[r²SCAN+rVV10] B2H6/θ-TaN(0001) with a full monolayer of NH on the next-layer N positions, not dissociated, surface concentration 1.12E14 cm-2 (remark: an idealized termination): shortest nonbonded B···H distance between adsorbate B and surface H = 2.50 Å, largest B-H bond length change upon adsorption = 0.004 Å